Simulation summary

According to HSE06, the (001) orthorhombic Bi3Sr2 surface [Pnna] (6.6-Å-thick slab) has a DOS near E_F (about ±0.2 eV) of 0.485 states/eV per atom.
According to PBEsol, a neutral Ta-on-W antisite in tetragonal Ru9WTa2 [P4/mmm] (48-atom supercell, referenced to the pure elements) has a defect formation energy of -0.6 eV.
According to PBEsol+D3, the (11-20) trigonal HgSbP surface [P3m1] (7.7-Å-thick slab) has an ionization energy of 4.5 eV.
At the revTPSS level, trigonal Ga6Nb12BC5 [P-31m] shows a DOS near E_F (about ±0.4 eV) of 0.395 states/eV per atom.
At the LDA level, a (110) slab of MgCaSrP2 (~8 Å thick, indexed on the ordered crystal's axes, outermost Ca replaced by Cd) shows an electron affinity (EA) of 3.2 eV.
According to HSE06, the (100) orthorhombic NbSi2C3 surface [Imm2] (9.4-Å-thick slab) has a work function φ of 4.1 eV.
According to r2SCAN, Na substituting for Ca in Ca2PdAl3 [P63/mmc] (1 in 12) has a DOS near E_F (about ±0.4 eV) of 0.389 states/eV per atom.
According to PBEsol, Sb substituting for Bi in BiFeO3 [R-3] (1 in 8) has a length of lattice vector a of 5.194 Å, a c-axis lattice parameter of 18.46 Å, a ⟨d⟩ from the doped site to its 3 NNs of 1.984 Å and a relative change in mean atomic volume of 0.985 %.